Task: estimate the r2SCAN+rVV10 result for the reaction Si2H6(g) + H* → SiH3* + SiH4(g) (exchange with a surface group; the molecule's Si atom gives one of its own H atoms to the leaving group, and takes the surface's) at a surface Ge atom next to Si on (2×1) phase of H-covered Si(001) (lateral cell area of 2.36 nm²) (remark: not checked against measurements).
Answer: adsorption energy prior to reaction, negative for binding -0.34 eV, reaction energy after desorption of the gaseous product, relative to the separated reactants -0.41 eV, E_rxn with the gaseous product still adsorbed, relative to the separated reactants -0.58 eV and product desorption energy 0.16 eV

Q: What does r2SCAN+rVV10 give for the reaction Mg-O-H* + HfCl4 → Mg-O-HfCl3* + HCl (next cycle's ligand exchange; following O-H* + MgCp2 → O-Mg(C5H5)* + CpH and then O-Mg(C5H5)* + H2O → O-Mg(OH)* + CpH; the grafted Mg is bonded to two O and one OH of the surface) on α-cristobalite SiO2(101) with single silanols (one OH per surface Si) at 4.9 per nm² (lateral cell area of 1.63 nm²) (remark: not checked against measurements; other bonds change too; the reference surface relaxed to a lower form)?
A: The adsorption energy prior to reaction, negative for binding is -2.26 eV, the reaction energy after desorption of the gaseous product, relative to the separated reactants is -0.11 eV, the E_rxn with the gaseous product still adsorbed, relative to the separated reactants is -0.61 eV and the product desorption energy is 0.50 eV.

Q: What does r2SCAN+rVV10 give for the etch step (*Si)SiI3 + H(g) → *Si• + SiHI3(g) (H• breaking the last Si-Si back bond) on Si(111) whose top-layer Si atoms each carry one H (A = 1.15 nm² per surface cell) (remark: not checked against measurements)?
A: The pre-reaction adsorption energy, negative for a bound state is -0.09 eV, the ΔE_r from isolated reactants to desorbed products is -0.89 eV, the energy change from the separated reactants to the products as adsorbed, desorption not included is -1.30 eV and the E_des of the gaseous product is 0.41 eV.

Task: estimate the r2SCAN+rVV10 result for the reaction Si4H10(g) → Si2H5* + Si2H5* (dissociative adsorption) at the two atoms of one dimer (bare Ge and bare Ge) on otherwise hydrogen-covered germanium (001)-(2×1) surface (lateral cell area of 2.56 nm²) (remark: not checked against measurements).
Answer: adsorption energy prior to reaction, negative for binding -0.66 eV and reaction energy ΔE, separated reactants → product -2.34 eV

Q: What does HSE06-D3(BJ)//r2SCAN+rVV10 give for the etch step (*C)3SiH + Br(g) → (*C)3Si• + HBr(g) (Br• taking H) on 4H-SiC(0001) slab whose top-layer Si atoms are each capped with a single H (0.98 nm² slab model) (remark: not checked against measurements; on the hexagonally stacked one of this polytype's two terraces; without the halogen atom's spin-orbit coupling)?
A: The pre-reaction adsorption energy (negative = favorable) is -0.60 eV and the relative energy of the separated products (separated reactants = 0) is 0.02 eV.

Q: What does r2SCAN+rVV10 give for the reaction H2(g) + CH3* → H* + CH4(g) (exchange with a surface group; the molecule's H atom bonds to the surface group's C atom, and the rest of the molecule stays on the surface) at a surface Ga atom on H-terminated GaN(0001) apart from the reaction site (θ(H) = 3/4, H adsorbed on a neighbouring Ga atom, in-plane cell area 1.05 nm²) (remark: not checked against measurements)?
A: The adsorption energy prior to reaction, negative for binding is -0.24 eV, the reaction energy after desorption of the gaseous product, relative to the separated reactants is -0.16 eV, the E_rxn with the gaseous product still adsorbed, relative to the separated reactants is -0.51 eV and the product desorption energy is 0.35 eV.

Q: What does HSE06-D3(BJ)//r2SCAN+rVV10 with a ωB97M-V cluster correction give for the etch step (*N)2(*NH)SiCl + HF(g) → (*N)2(*NH)SiF + HCl(g) (HF replacing Cl) on β-Si3N4(0001) (NH2: 6.0 nm⁻², NH: 6.0 nm⁻²) (1.50 nm² slab model) (remark: not checked against measurements)?
A: The pre-reaction adsorption energy (negative = favorable) is -0.45 eV, the relative energy of the separated products (separated reactants = 0) is -0.50 eV, the energy of reaction from infinitely separated reactants to surface-bound products prior to desorption is -0.87 eV and the desorption energy of the gas-phase product is 0.37 eV.